Computed values

Task: estimate the PBEsol ΔSCF on r2SCAN+rVV10 geometries result for a surface Ge atom (bonded to 3 Ge, and to Cl of the adsorbate; 0.6 Å below the adsorbate-free surface's top heavy atom; one of 4 alike) beside intact adsorbed MoOCl4 on bare Ge(100) slab with p(2×2) dimer buckling (coverage = 0.78/nm2) (remark: its lab check passed, but had no case like this; a 3p hole stands in for the 3d one; at best metastable, as a reacted form is lower).
Answer: Ge 3d5/2 core ionization energy (relative to the vacuum level of the surface with no adsorbate, calibrated using one experimental peak) 34.23 eV and XPS chemical shift of Ge 3d5/2 from the substrate component 0.41 eV